DFT results

## Ti$_{3}$VB$_{4}$ (space group Cm), under uniaxial strain of +1.5% in the [100] direction
HSE06 hybrid DFT results
theoretical bandgap energy: 0.00 eV

## half-Heusler MgCuSb, +3% equibiaxial strain in (001)
r2SCAN meta-GGA results
remark: without LO-TO splitting
top zone-centre optical mode: 229 1/cm

## Ti$_{2}$NbTe$_{4}$ (space group C2/m)
GGA-PBEsol results
magnetic moment: 0.09 μB/atom

## Ni$_{5}$Si (space group P-62m), using the Cu$_{5}$Si cell parameters
SCAN results
theoretical bandgap energy: 0.00 eV

## Pb3O4 (space group Pbam), at 9 GPa
GGA-PBEsol results
electron band mass: 0.52 m_0

## MnFe$_{3}$Pt$_{12}$ (space group Im-3m)
r2SCAN meta-GGA results
remark: not the ground state
magnetic moment: 1.20 μB/atom

## Y$_{3}$CuO (space group P4/mbm)
GGA-PBEsol results
reflectance at 589 nm: 48.77 %
refractive index n (λ = 589 nm): 2.477
extinction coefficient at 589 nm: 2.692
refractive index n (λ = 193 nm): 1.238
extinction coefficient at 193 nm: 1.554
lowest ω$_{opt}$(Γ) (< 0 if imaginary): 59.36 1/cm

## C4H5N3Se5 (space group P-1)
GW (G0W0@PBE) results
theoretical bandgap energy: 1.69 eV

## Ca$_{2}$BiInS$_{5}$ (space group Cmc2$_{1}$)
DFT-LDA results
theoretical smallest direct gap: 1.698 eV

## Y$_{2}$Ag$_{5}$Si$_{2}$ (space group P4/mmm), using the Y$_{2}$Pd$_{5}$Si$_{2}$ cell parameters
GGA-PBEsol results
theoretical bandgap energy: 0.00 eV

## BAl3P4 (space group Amm2)
HSE06 hybrid DFT results
theoretical bandgap energy: 1.66 eV

## CuNbO$_{3}$ (space group P2$_{1}$/c), -1% equibiaxial strain in (001)
HSE12s results
onset of the high-absorption region (α ≥ 10/μm): 2.546 eV
reflectance at 589 nm: 25.36 %
refractive index n (λ = 589 nm): 3.029
extinction coefficient at 589 nm: 0.004
refractive index n (λ = 193 nm): 2.701
extinction coefficient at 193 nm: 0.923

## AgSeO3 (space group P2_1/m), fixed AgTeO3 cell
r2SCAN meta-GGA results
electron band mass: 1.89 m_0

## Mg$_{2}$Au$_{3}$Ag$_{4}$ (space group C2/m), under an applied pressure of 10 GPa
EAM (force field) results
volume: 16.4 Å^3/atom

## C$_{6}$Cl$_{4}$S$_{4}$ (space group P2$_{1}$/c)
rVV10 results
lowest ω$_{opt}$(Γ) (< 0 if imaginary): 27.85 1/cm

## IrMoO5 (space group Amm2), at 4 GPa
r2SCAN meta-GGA results
DOS near E$_{F}$ (about ±0.2 eV): 0.239 states/eV per atom